Simulation summary

r2SCAN+rVV10, against HSE06's band edges gives a copper-for-cadmium substitution in Cd4BeTe5 in I-4 an acceptor ionisation energy (E_A − E_V) of 0.60 eV and a min(E_T − E_V, E_C − E_T) for the deepest defect level of 0.60 eV.

r2SCAN+rVV10 gives BaCu in P63/mmc an incompressibility of 19 GPa.

r2SCAN meta-GGA predicts that Dy3Au3As4 in I-43d has an average volume per atom of 21.3 Å^3/atom.

r2SCAN+rVV10 predicts that a (100)-oriented Zr3Si surface in P4_2/n has a surface energy per unit area of 2.16 J m⁻².

LDA against the same mixture relaxed again gives Cu2ScO4 in C2/c (compare: mixture) a LDA energy relative to the mixture of competing phases of -21 meV/atom.

r2SCAN meta-GGA gives δ-NbN (spin polarisation off) a density of 8.27 g cm⁻³, an E_coh of 6.72 eV/atom and a DOS at E_F of 0.427 per eV per atom. Measurements on NbN (NaCl type, Fm-3m) find a density of 8.4 g/cm³ and a cohesive energy of 7.405 eV per atom.

r2SCAN meta-GGA predicts that Sc2Ni2Cu in Immm has a total magnetic moment per atom of 0.00 Bohr magnetons per atom.

r2SCAN+rVV10 predicts that a neutral tellurium monovacancy in YAgTe2 in P3m1 (μ_Te at the Te-rich limit) has a defect formation energy of 2.06 eV.

HSE06 hybrid DFT predicts that CuHg8As8P7 in Cm has a computed bandgap of 0.00 eV.

r2SCAN meta-GGA predicts that a (11-3)-oriented Zr2TiO6 surface in P2_1/c has a valence band maximum below the vacuum level of 7.08 eV.

r2SCAN meta-GGA predicts that SrRhAl4Si2 in P4/mmm has a total magnetic moment per atom of 0.00 Bohr magnetons per atom.

r2SCAN meta-GGA predicts that a (10-11)-oriented Ba3Sn2 surface in R-3 has a vacuum work function of 2.59 eV.

r2SCAN meta-GGA predicts that the (100) surface of Y4GeSe3 in I4/mmm has a surface energy per unit area of 0.65 J m⁻².

r2SCAN+rVV10 gives a (10-1)-oriented Hf2CuAs surface in P2_1/m a vacuum work function of 4.36 eV.

HSE06 hybrid DFT predicts that Ca2Ni3O8 in C2/m has a computed smallest direct gap of 2.72 eV.

r2SCAN meta-GGA gives NaSr5Ge5N2 in Pmmn an incompressibility of 44 GPa.

evGW0 from r2SCAN predicts that hexagonal GeSb4Te7 in P-3m1 has a smallest direct gap from eigenvalue self-consistent GW0 of 0.67 eV.

HSE06 hybrid DFT predicts that BaY2Te4 in Pnma has a computed bandgap of 1.42 eV.

HSE06 with spin-orbit coupling where it matters, averaged at 300 K, over all directions predicts that Cu2CdSiSe2S2 in C2 has a direction-averaged hole mass from HSE06 of 0.68 m_0.

r2SCAN+rVV10 predicts that hexagonal ZnIn2S4 in P-3m1 has a modulus of rigidity (G) of 16 GPa and a Young's modulus E of 43 GPa.

HSE06 hybrid DFT gives Ba3W2O9 in R-3c a computed smallest direct gap of 5.06 eV.

r2SCAN+rVV10 predicts that a (110)-oriented YNiBN surface in P4/nmm (spin polarisation off) has a surface energy per unit area of 1.92 J m⁻².

HSE06 hybrid DFT gives SbO(PO4) in C2/c a computed smallest direct gap of 4.94 eV.

RPBE gives the (010) surface of K2MnP2 in Ibam a ΔE_N (RPBE) of 0.24 eV.